Simulation summary

Formula & Symmetry & Case & Theory & Remark & Result \\
\hline
C$_{2}$H$_{5}$* + O* → CH$_{3}$CH* + OH* on Rh(111) & - & - & harmonic transition-state theory on RPBE//rev-vdW-DF2 & - & log10(k$_{f}$/s⁻¹) at 200 °C, per site at unit coverages -1.1; log10(k$_{f}$/s⁻¹) at 300 °C, per site at unit coverages 1.3; log10(k$_{f}$/s⁻¹) at 400 °C, per site at unit coverages 3.0; log₁₀(k_−1/s⁻¹), reverse step, per site with θ = 1 for each reacting adsorbate, T = 300 °C 1.8 \\
PhSH adsorbed on bare Mo(110) & - & coverage 0.89 per nm², reacted: split into C6H5S (on Mo) and H (on Mo), 1 S-H bond opened & rev-vdW-DF2 & the same calculation in r2SCAN+rVV10 missed its lab check; other products may be lower & reactive adsorption energy relative to the gas-phase molecule (negative = exothermic) -5.19 eV \\
neutral Se atom interacting with a neutral Pt atom in vacuum & - & lowest-lying state found, central collision (b = 0), energy in the centre-of-mass frame & scalar-relativistic CCSD(T) & not checked against measurements; lacks spin-orbit coupling, which matters here & internuclear separation at closest approach for E = 1 eV 1.744 Å; internuclear separation at closest approach for E = 3 eV 1.690 Å; internuclear separation at closest approach for E = 10 eV 1.567 Å; internuclear separation at closest approach for E = 30 eV 1.391 Å; internuclear separation at closest approach for E = 100 eV 1.156 Å \\
gaseous HfEtCl2 & - & name: dichloro(ethyl)hafnium & CCSD(T)//ωB97X-D3(BJ) & not checked against measurements & vertical IE 7.54 eV; adiabatic IP (cation undergoes rearrangement) 6.74 eV; EA_vert 1.14 eV; AEA 1.20 eV; anion VDE 1.27 eV \\
Cl-passivated Ge(111) & - & reaction PH3(g) + Cl* → PH2* + HCl(g) (exchange with a surface group; the two bonds swap partners) at a surface Ge atom, surface supercell of 1.25 nm² & r2SCAN+rVV10 & not checked against measurements; a higher saddle may lie on the way; the saddle covers only a later part of the step & activation energy with respect to the adsorbed reactant 1.33 eV; E$_{TS}$ − E(separated reactants) 1.21 eV; reverse barrier height with respect to the products in their adsorbed state 1.27 eV; overall energy barrier including desorption (largest rise from any state to a later one) 1.33 eV \\
free-standing ZrO$_{2}$ slab (parent phase: polar orthorhombic Pca21, orientation: (100), cation layers: 6) & - & polar axis c, 1×2 cell, bare, doped with 1 Ti for Zr per 51 Å² cell, dopants in the middle layers & r2SCAN+rVV10 & not checked against measurements; includes the doped film's leaving its phase & dopant formation energy with rutile TiO$_{2}$ as source and monoclinic ZrO$_{2}$ as sink -0.154 eV per Ti; absolute change in vacuum-level offset upon doping 0.06 eV \\
silanol-terminated SiO$_{2}$ (α-cristobalite, (101) face) with 4.9 single ≡Si–OH sites per nm² & - & Mo atom (in ClH3MoO3; bonded to 3 O and Cl, and to 2 O of the surface) of the adsorbed product of the step O-MoCl2(OH)2* + H2O → O-MoCl(OH)3* + HCl (earlier: MoCl5 binds at O-H and loses Cl as HCl, then H2O replaces the grafted group's Cl with OH, releasing HCl (twice)), adsorbed at an areal density of 0.61/nm² & PBEsol ΔSCF on r2SCAN+rVV10 geometries & its lab check passed, but had no case like this; its calibration, in a metal, may not carry over; the product may have lower forms; about the mean of a spin-split line; functionals disagree widely; less sure for a transition metal in a compound & binding energy E$_{b}$ of the molybdenum 3d5/2 level with respect to the vacuum level of the surface without adsorbates (calibrated to one measured line) 237.46 eV \\
Ce-doped polar orthorhombic Hf$_{0.5}$Zr$_{0.5}$O$_{2}$ (Pca2₁) with Ce on 12.5% of cation sites & - & zero stress, single Hf$_{14}$Zr$_{14}$Ce$_{4}$O$_{64}$ SQS, single domain, axis 1 ∥ long axis, axis 3 ∥ P (fluorite reference) & r2SCAN+rVV10 & not checked against measurements & elastic stiffness C$_{44}$ 86 GPa; elastic stiffness C$_{55}$ 83 GPa; elastic stiffness C$_{66}$ 117 GPa \\
β-Si3N4 & P63/m & P on Si's site next to P on Si's site, charge -1, spin 1/2, about C1 symmetry, nucleus: Si with 4 N at 1.73 to 1.76 Å, 2.99 Å from the atom with the most spin & DFT-HSE06 & this charge is never the stable one; the isotropic part lacks core polarization & ²⁹Si principal hyperfine coupling constant (smallest in magnitude) -32.0 MHz; ²⁹Si hyperfine parameter A$_{2}$ (principal values ordered by magnitude) -32.4 MHz; silicon-29 hyperfine interaction along the principal axis of strongest coupling -37.1 MHz \\
normal Si-Si bond near the interface between SiO$_{2}$ and Si$_{0.75}$Ge$_{0.25}$(001) strained to the Si lattice constant & - & 1.6 Å into the Si0.75Ge0.25 from interface 1, total charge 0, reaction: Si-Si + H2 → Si-H + H-Si & r2SCAN+rVV10 & one path at one site in one model; not checked against measurements & E$_{TS}$ − E(site⁰) − E(H$_{2}$, gas) 2.24 eV; final-state energy, E$_{FS}$, with the bare neutral site and H$_{2}$ in the gas phase as the energy zero 0.68 eV \\
wurtzite Ga0.75Sc0.25N with Y on 8.33% of the cation sites & - & stress-free, one quasi-random Ga32Sc12Y4N48 cell & DFT (LDA) & the same calculation in r2SCAN+rVV10 missed its lab check & high-frequency dielectric constant perpendicular to the c axis 6.26; ε∞ (E ∥ c) 6.41 \\
CH$_{2}$CH* + O* → CH$_{2}$C* + OH* on Ir(111) & - & - & optB88-vdW//rev-vdW-DF2 & not checked against measurements & ΔE$_{rxn}$ (species adsorbed separately) -0.14 eV \\
phenol adsorbed on bare CoSi2(111), ending in a Si-Co-Si trilayer & - & coverage 0.91 per nm², intact & vdW-DF2 & - & shortest C(adsorbate)-Si(surface) bond length 2.13 Å \\
CHCCHCHCCHC(a) → CCHCHCCHC(a) + CH(a) on the ruthenium (10$\bar{1}$1) surface & - & - & harmonic transition-state theory on r2SCAN+rVV10//rev-vdW-DF2 & the same calculation in rev-vdW-DF2 missed its lab check on barriers; no saddle, as the path falls straight to the products & log10 k$_{fwd}$ (s⁻¹) at 200 °C 10.9; log10 k$_{fwd}$ (s⁻¹) at 300 °C 11.2; log10 k$_{fwd}$ (s⁻¹) at 400 °C 11.4; log₁₀(k_−1/s⁻¹), reverse step, per site with θ = 1 for each reacting adsorbate, T = 300 °C -1.5 \\
the sublimation 1/2 Ga2I6(s) → GaI3(g) & - & molecular crystal, space group P21/c, 2 formula units per primitive cell & rev-vdW-DF2 & this method missed its lab check on differences between like compounds; probably too high, as the crystal has no thermal expansion or disorder & entropy of sublimation at 298 K and 1 bar 177 J/(mol K) \\
chlorine incorporated in place of oxygen in an amorphous oxide of In, Ga and Zn in the atomic ratio 5:1:3 & - & charge -1, as a chloride ion, with two electrons trapped near it, with Cl bonded to In at 2.48 Å, In at 2.65 Å, In at 2.78 Å & DFT-r2SCAN & a learned potential made the glass; in a larger cell the conduction band may take its electrons & highest harmonic wavenumber of the defect with the host atoms frozen 299 1/cm; Bader charge of that Cl -0.64 e \\
amorphous In-Ga-Zn oxide (In:Ga:Zn = 3:1:2) & - & Zn atom (neighbours O at 1.94, 2.04, 2.16 and 2.21 Å; H at 1.66 Å; nearest metal Zn at 2.90 Å; 1.66 Å from the defect) at interstitial H (charge -1; as H on metal; nearest metals Zn at 1.7 Å, In at 2.0 Å, Ga at 2.9 Å, Zn at 2.9 Å and Zn at 3.2 Å) & DFT-r2SCAN & such values missed their lab check; a learned potential made the glass; usually not the lowest form at this charge & C_Q (e²qQ/h) of ⁶⁷Zn -24.0 MHz; asymmetry parameter η of the electric field gradient tensor 0.33 \\
amorphous InGaZnO$_{4}$ with an areal OH density of 6.9 groups/nm² & - & reaction O-SnBr3* + H2O → O-SnBr2(OH)* + HBr (co-reactant's ligand exchange; following O-H* + SnBr4 → O-SnBr3* + HBr; the grafted Sn is bonded to two O of the surface), surface supercell of 1.16 nm² & r2SCAN+rVV10 & not checked against measurements; one patch of a glass that a learned potential made & adsorption energy prior to reaction, negative for binding -1.09 eV; reaction energy after desorption of the gaseous product, relative to the separated reactants 1.03 eV; E(separated products, best site found) − E(separated reactants) 0.19 eV; E(adsorbed products) − E(separated reactants), before desorption 0.63 eV; energy needed to release the adsorbed product into the gas phase 0.41 eV \\
CuAl2 & I4/mcm & Ag on Al's site & PBEsol on r2SCAN geometries & not checked against measurements & Ag impurity formation energy, referenced to bulk Ag and bulk Al 0.55 eV \\
β-Ga2O3 & C2/m & P on Ga's site, in its lowest form at each charge & DFT-HSE06 & not checked against measurements & ΔV$_{rel}$ (q = +2, E$_{F}$ = E$_{V}$) -2.0 Å3; V$_{rel}$ (q = +2, E$_{F}$ = CBM) 12.8 Å3; change in formation energy per unit tensile biaxial strain in the (001) plane for charge state +2 with the Fermi level at the valence band maximum 21 meV/%; formation energy strain slope, uniaxial tension ∥ [100], q = +2, E$_{F}$ − E$_{VBM}$ = 0 -23 meV/% \\
the gas-phase silylation SiBr4 + Si2H6 → SiH3SiBr3 + SiH3Br & - & - & PW6B95-D3(BJ)//ωB97X-D3(BJ) & not checked against measurements & H(products) − H(reactants) at 298 K -12.9 kJ mol⁻¹ \\
In-Ga-O in the amorphous phase (In:Ga at. ratio 1:1) & - & O atom (bonded to 1 In and 2 Ga; 2.89 Å from the defect) at an O vacancy holding one H (charge +1; as H on metal; the missing O was bonded to 3 In and 1 Ga; nearest metals Ga at 1.8 Å, In at 2.3 Å, In at 2.4 Å, Ga at 3.2 Å and In at 3.3 Å) & DFT-r2SCAN & not checked against measurements; a learned potential made the glass; without the cell's charged background, about 0.2 eV higher per unit of positive charge; with the core hole its sign may differ & initial-state O 1s binding energy relative to the average for oxygen in the defect-free film 0.11 eV; O 1s BE shift (initial state only, same atom, defective minus pristine) -0.24 eV \\
bare Cu(111) & - & reaction MoCl5 → MoCl4* + Cl* at a full inhibitor layer of butylphosphonic acid (bound by BuPO3H2 → PC4H10O3* + ½ H2; 5.4 per nm²), 1.48 nm² cell, gas at 10 Pa & transition-state theory on rev-vdW-DF2//r2SCAN+rVV10 & not checked against measurements; a higher saddle may lie on the way; a lower path may exist; from a constrained structure, not a true saddle; the adsorbed precursor is ionized, so this holds only at about one per cell; the inhibitors move aside, over an unknown barrier; the top may be a constrained point on the way into the layer; with estimated vibrations & Arrhenius activation energy for reaction from the adsorbed state (400 °C) 3.37 eV; log10 of the forward rate constant from the adsorbed state (s⁻¹) at 400 °C -12.5; log10 of the gross forward rate per site in s⁻¹ at 400 °C, not corrected for the reverse reaction -20.7 \\
R3m InGaZnO$_{4}$ with H substituted for 1.56% of the O atoms (7.7×10²⁰ cm⁻³) & - & crystal with Ga and Zn in separate layers, periodic array of neutral dopants, site beside 1 Ga and 3 Zn, at the undoped r2SCAN lattice, no spin-orbit coupling & LAK on r2SCAN geometries & not checked against measurements & electron–dopant coupling strength (RMS matrix element × cell volume, Δk = 0.60 Å⁻¹, 1.09 eV from the CB edge) 110 eV Å³ \\